compound & symmetry & system & expt. & theory & result \\
\hline
CaMn$_{4}$Fe$_{3}$O$_{12}$ & Im$\bar{3}$ & transition: Curie & - & PBE linear response & Curie-Weiss temperature by linear response -441 K \\
FeF$_{3}$ (iron(III) fluoride) & Pnma & transition: Néel & FeF3 (rhombohedral, R-3c): Curie-Weiss temperature -610 K (single crystal) & r2SCAN linear response & Curie-Weiss temperature by linear response -630 K; magnon bandwidth by linear response 74 meV; magnon speed by linear response 24.8 km/s \\
LiMnSb & P4/nmm & - & - & r2SCAN linear response & Curie-Weiss temperature by linear response -2517 K \\
Li$_{2}$Mn$_{3}$Te$_{4}$ & I$\bar{4}$2m & transition: Curie & - & r2SCAN linear response & Curie-Weiss temperature by linear response -1045 K \\
LiOsWO6 & P321 & transition: Néel & - & r2SCAN linear response & Curie-Weiss temperature by linear response -569 K \\
inverse spinel cobalt ferrite & Imma & transition: Curie & CoFe2O4 (inverse spinel, Fd-3m): Curie-Weiss temperature 812 K & r2SCAN linear response & Curie-Weiss temperature by linear response -959 K; magnon bandwidth by linear response 166 meV; spin-wave stiffness by linear response 1001 meV Å² \\
MnCN$_{2}$ (manganese carbodiimide) & Fdd2 & transition: Néel & - & r2SCAN linear response & Curie-Weiss temperature by linear response -593 K \\
MnNbAsO$_{2}$ & Ama2 & transition: Néel & - & PBE+U linear response & Curie-Weiss temperature by linear response -1492 K; magnon bandwidth by linear response 120 meV; magnon speed by linear response 35.0 km/s \\
Mn2Se3 & P-3m1 & transition: Curie & - & r2SCAN linear response & Curie-Weiss temperature by linear response 883 K; magnon bandwidth by linear response 159 meV; spin-wave stiffness by linear response 354 meV Å² \\
Mn9O10 & P2 & transition: Curie & - & r2SCAN+U linear response & Curie-Weiss temperature by linear response -640 K \\
Mn$_{2}$Co$_{2}$RhSb & P$\bar{3}$m1 & transition: Curie & - & r2SCAN linear response & Curie-Weiss temperature by linear response 1044 K; magnon bandwidth by linear response 611 meV; spin-wave stiffness by linear response 496 meV Å² \\
NiMnSe$_{2}$ & Pmma & transition: Néel & - & PBE+U linear response & Curie-Weiss temperature by linear response -530 K; magnon bandwidth by linear response 197 meV; magnon speed by linear response 34.8 km/s \\
NaCr$_{2}$O$_{4}$ & C2/m & transition: Curie & - & r2SCAN linear response & Curie-Weiss temperature by linear response 561 K; magnon bandwidth by linear response 209 meV \\
CrTiO$_{3}$ & R$\bar{3}$ & - & - & r2SCAN linear response & Curie-Weiss temperature by linear response -147 K \\
LuVGe & I4/mmm & transition: Néel & - & PBE linear response & Curie-Weiss temperature by linear response -825 K; magnon bandwidth by linear response 229 meV; magnon speed by linear response 63.3 km/s \\
BaSrAgRuO$_{5}$ & Pmmm & - & - & r2SCAN linear response & Curie-Weiss temperature by linear response -499 K \\
NaCrTcO$_{4}$ & P1 & transition: Curie & - & r2SCAN linear response & Curie-Weiss temperature by linear response -563 K \\
K12Fe24O41 & P-3m1 & transition: Curie & - & r2SCAN+U linear response & Curie-Weiss temperature by linear response -860 K \\
Fe$_{2}$IrSi & F$\bar{4}$3m & transition: Curie & - & PBE linear response & Curie-Weiss temperature by linear response 1129 K; magnon bandwidth by linear response 600 meV; spin-wave stiffness by linear response 544 meV Å² \\
NiTcO$_{3}$ & P$\bar{3}$1c & transition: Néel & - & r2SCAN linear response & Curie-Weiss temperature by linear response -1011 K; magnon bandwidth by linear response 354 meV; magnon speed by linear response 59.7 km/s \\
La$_{2}$GaMoO$_{6}$ & P2$_{1}$/c & transition: Néel & - & r2SCAN linear response & Curie-Weiss temperature by linear response -653 K; magnon bandwidth by linear response 139 meV; magnon speed by linear response 59.4 km/s \\
C14 FeBe$_{2}$ & - & transition: Curie & - & PBE linear response & Curie-Weiss temperature by linear response 1418 K; magnon bandwidth by linear response 1022 meV; spin-wave stiffness by linear response 518 meV Å² \\
V$_{3}$O$_{5}$ (trivanadium pentoxide) & P$\bar{1}$ & transition: Curie & V3O5 (C2/c): Curie-Weiss temperature -97 K (fit above the metal-insulator transition) & PBE+U linear response & Curie-Weiss temperature by linear response 171 K; magnon bandwidth by linear response 186 meV; spin-wave stiffness by linear response 68 meV Å² \\
Rb$_{2}$PdCr$_{9}$S$_{16}$ & P1 & - & - & r2SCAN linear response & Curie-Weiss temperature by linear response 95 K \\
L12 MnNi3 & Pm-3m & transition: Curie & - & r2SCAN linear response & Curie-Weiss temperature by linear response 1801 K; magnon bandwidth by linear response 242 meV \\
Mn$_{3}$Rh$_{4}$Bi & R$\bar{3}$m & transition: Curie & - & r2SCAN linear response & Curie-Weiss temperature by linear response 678 K; magnon bandwidth by linear response 92 meV \\
Mn$_{2}$OSe & P4/mmm & transition: Néel & - & r2SCAN linear response & Curie-Weiss temperature by linear response -1404 K; magnon bandwidth by linear response 91 meV; magnon speed by linear response 33.7 km/s \\
SrYNiCoO$_{5}$ & P4mm & - & - & r2SCAN linear response & Curie-Weiss temperature by linear response -1033 K \\
Mn$_{2}$BiSb & P$\bar{3}$m1 & transition: Curie & - & r2SCAN linear response & Curie-Weiss temperature by linear response 754 K; magnon bandwidth by linear response 171 meV; spin-wave stiffness by linear response 675 meV Å² \\
MgCrAs & P4/nmm & - & - & r2SCAN linear response & Curie-Weiss temperature by linear response -1493 K \\
LaMnSbO & P4/nmm & - & - & r2SCAN linear response & Curie-Weiss temperature by linear response -2065 K \\
CaCrSiO$_{5}$ & C2/c & transition: Curie & - & r2SCAN linear response & Curie-Weiss temperature by linear response 657 K \\